| compound | symmetry | case | method | result |
|---|---|---|---|---|
| Ba4Sb2O | P4/nmm | - | an optimally tuned hybrid with spin-orbit coupling | computed energy gap 1.2 eV |
| Ni2Pt3 | I4/mmm | (001) surface | DFT-r2SCAN | γ_surf 1.8 J/m^2 |
| Li3Cr2VO6 | C2/m | - | r2SCAN+U | ΔHf -2.4 eV/atom |
| MgZnS2 | Pna21 | - | an optimally tuned hybrid (PBE-based, with a spin-orbit correction) | computed energy difference ΔEg between the smallest direct and fundamental band gaps using the optimally tuned (OT) hybrid 0.00 eV |